First-principles data

According to r²SCAN+rVV10, a vacuum-separated Hf0.5Zr0.5O2 (111) slab containing 6 cation layers and constructed from the monoclinic structure (space group P21/c) (Hf and Zr in alternate planes, bare, doped with 2 N for O and 1 O vacancy per 49 Å² cell, dopants in the outermost cation layer) (remark: not checked against measurements; the k-mesh can miss a band edge) has an ionisation energy I for the face near the dopant sites of 6.07 eV, an ionisation energy of the far face of 6.86 eV, an electron affinity χ on the dopant side of 2.34 eV, an electron affinity (EA) at the face farther from the dopants of 3.13 eV and a theoretical energy band gap (counting any surface states) of 3.73 eV.